First-principles data

1. amorphous InGaZnO<sub>4</sub> with a low mass density of 5.53 g cm⁻³, H atom (neighbours In at 1.69 Å (which has 4 O); nearest O at 2.42 and 2.87 Å) at an O vacancy holding two H (charge 0; as two H on metals; the missing O was bonded to 1 In, 1 Ga and 1 Zn; nearest metals Zn at 2.6 Å, In at 2.6 Å, Ga at 2.7 Å, Zn at 2.9 Å and Zn at 3.2 Å): LAK on r2SCAN geometries (remark: such values missed their lab check, which had only other elements; a learned potential made the glass) ²H NMR quadrupolar coupling parameter C_Q 0.072 MHz, electric field gradient asymmetry parameter 0.07